DFT results

PBE0-D3(BJ) predicts that the gas-phase reaction Mo(PF3)6 → Mo(PF3)5 + PF3 has a R(Mo-P_LG) in the reactant, LG = leaving group of 2.347 Å, a cumulative Wiberg-Mayer bond order of the leaving ligand to the remaining fragment of 0.72, a reciprocal of the compliance constant of the bond that breaks of 180 N/m, a Bader fragment charge of the leaving ligand before dissociation of -0.10 e and an electronic dissociation energy to frozen fragments of 213 kJ mol⁻¹.